r2SCAN on r2SCAN+rVV10 geometries run on bare Si(100), with buckled dimers (p(2×2)), C atom (in C12H29N3Ta; bonded to 2 H, N and C; one of 4 alike) of reacted Ta(NtBu)(NEt2)3 (split into C12H29N3Ta (on Si) and C4H10N (on Si)), coverage 0.42 per nm² (remark: other products may be lower) finished: Bader charge of C (ground state) = 0.36 e, Bader charge of C (with the core hole, counting its charge) = -0.76 e, adsorbate's gain of Bader electrons with the core hole (which overstates the charge transfer) = 0.32, range of the initial-state C 1s shifts over the like atoms (highest less lowest) = 0.36 eV
r2SCAN on r2SCAN+rVV10 geometries run on clean (101̄0)-oriented AlN surface, C atom (bonded to 2 F and 2 C; one of 4 alike) of intact adsorbed octafluorocyclobutane, areal coverage of 1.08 per square nanometer (remark: less sure, as electrons probably drifted into a level that the hole pulls down) finished: Bader charge of C (with the core hole, counting its charge) = 0.41 e, adsorbate's gain of Bader electrons with the core hole (which overstates the charge transfer) = 0.22
r2SCAN on r2SCAN+rVV10 geometries run on α-cristobalite SiO₂(101) with 4.9 Q³ silanols/nm², C atom (in a molecule with no bond to the surface; bonded to 3 H and N) of intact adsorbed MeNHNH2, areal coverage of 0.61 per square nanometer finished: Bader charge of C (ground state) = 0.37 e, Bader charge of C (with the core hole, counting its charge) = -0.77 e, adsorbate's gain of Bader electrons with the core hole (which overstates the charge transfer) = 0.08
r2SCAN on r2SCAN+rVV10 geometries run on Ru(0001) (clean surface), C atom (bonded to 3 H and C; one of 3 alike) of intact adsorbed dicobalt hexacarbonyl tert-butylacetylene, areal coverage of 0.63 per square nanometer (remark: partly dissociated, with a bond stretched by over 18%) finished: Bader charge of C (ground state) = 0.03 e, range of the initial-state C 1s shifts over the like atoms (highest less lowest) = 0.18 eV
r2SCAN on r2SCAN+rVV10 geometries run on uncovered (100) face of Si₀.₅Ge₀.₅, reconstructed into asymmetric dimers with primitive (2×2) periodicity, C atom (bonded to 2 O, and to Ge of the surface) of intact adsorbed CO2, areal coverage of 0.82 per square nanometer (remark: one random arrangement of the alloy) finished: Bader charge of C (ground state) = 1.39 e
r2SCAN on r2SCAN+rVV10 geometries run on hydroxylated monoclinic ZrO₂(1̄11) surface (4.5 bridging OH/nm²), C atom (in C6H18N3Ti; bonded to 3 H and N; one of 6 alike) of the adsorbed product of the step O-H* + Ti(NMe2)4 → O-Ti(NMe2)3* + HNMe2, areal coverage of 0.75 per square nanometer (remark: the product may have lower forms) finished: Bader charge of C (ground state) = 0.35 e, Bader charge of C (with the core hole, counting its charge) = -0.77 e, adsorbate's gain of Bader electrons with the core hole (which overstates the charge transfer) = 0.16, range of the initial-state C 1s shifts over the like atoms (highest less lowest) = 0.38 eV
r2SCAN on r2SCAN+rVV10 geometries run on hydroxylated anatase TiO₂(001) slab with 4.7 terminally bound OH per nm² of surface, C atom (in C6H18N3O3Ti; bonded to 3 H and N; one of 5 alike) of the adsorbed product of the step O-Ti(NMe2)3* + O3 → O-Ti(NMe2)2(NMeCH2-OOOH)* (earlier: Ti(NMe2)4 binds at O-H and loses NMe2 as HNMe2), areal coverage of 0.78 per square nanometer (remark: the real surface's full reconstruction is left out; the product may have lower forms) finished: Bader charge of C (ground state) = 0.45 e, Bader charge of C (with the core hole, counting its charge) = -0.74 e, adsorbate's gain of Bader electrons with the core hole (which overstates the charge transfer) = 0.12, range of the initial-state C 1s shifts over the like atoms (highest less lowest) = 0.27 eV
r2SCAN on r2SCAN+rVV10 geometries run on Ta(110) (clean surface), C atom (bonded to 3 H and N; one of 4 alike) of intact adsorbed SiMe2(NMe2)2, areal coverage of 0.81 per square nanometer (remark: at best metastable, as a reacted form is lower) finished: Bader charge of C (ground state) = 0.26 e, Bader charge of C (with the core hole, counting its charge) = -0.85 e, adsorbate's gain of Bader electrons with the core hole (which overstates the charge transfer) = 0.46, range of the initial-state C 1s shifts over the like atoms (highest less lowest) = 0.12 eV
r2SCAN on r2SCAN+rVV10 geometries run on Cu(111) (clean surface), C atom (bonded to 3 H and N; one of 6 alike) of intact adsorbed ZrCp(NMe2)3, areal coverage of 0.67 per square nanometer finished: Bader charge of C (ground state) = 0.32 e, Bader charge of C (with the core hole, counting its charge) = -0.79 e, adsorbate's gain of Bader electrons with the core hole (which overstates the charge transfer) = 0.49
r2SCAN on r2SCAN+rVV10 geometries run on bare C54-TiSi2(001), C atom (in C3H9Si; bonded to 3 H and Si, and to Ti of the surface) of reacted SiMe3F (split into C3H9Si (on Si and Ti) and F (on Ti)), coverage 0.64 per nm² (remark: the thin slab distorts; the surface is metastable, as it has a lower form; other products may be lower) finished: Bader charge of C (ground state) = -0.77 e, Bader charge of C (with the core hole, counting its charge) = -1.44 e, adsorbate's gain of Bader electrons with the core hole (which overstates the charge transfer) = 0.64
r2SCAN on r2SCAN+rVV10 geometries run on hydroxylated monoclinic HfO2(-111), with 2.3 terminal OH and 2.3 bridging OH per nm², C atom (in a molecule with no bond to the surface; bonded to 3 H and C; one of 2 alike) of intact adsorbed Ru(EtCp)2, coverage 0.76 per nm² finished: Bader charge of C (ground state) = -0.01 e, Bader charge of C (with the core hole, counting its charge) = -1.10 e, adsorbate's gain of Bader electrons with the core hole (which overstates the charge transfer) = 0.06, range of the initial-state C 1s shifts over the like atoms (highest less lowest) = 0.29 eV